First-principles data

According to HSE06, Ag4HfTe4 (space group I-42m) has a calculated band gap of 2.3 eV. At the HSE06 level, MoO12P3Ti (space group Cc) shows a calculated band gap of 1.8 eV. According to HSE06, Lu6Ge4O17 (space group P2/c) has a calculated band gap of 5.4 eV. As measured, CuAlS2 (I-42d) has a band gap of 3.5 eV (chalcopyrite). According to DD-RSH-CAM with spin-orbit coupling, chalcopyrite CuAlS2 (space group I-42d) has a calculated band gap of 3.9 eV. At the HSE06 level, Cl3MnTl (space group Pnma) shows a calculated band gap of 5.2 eV. According to DD-RSH-CAM with spin-orbit coupling, ordered ZnTe0.8S0.2 (space group P3m1) has a calculated band gap of 1.4 eV. At the r2SCAN level, CuSi2P3 (space group Cc) shows a calculated band gap of 0.5 eV. According to DD-r²SCANH with spin-orbit coupling, MgCdSe2 (space group I-42d) has a calculated band gap of 3.0 eV.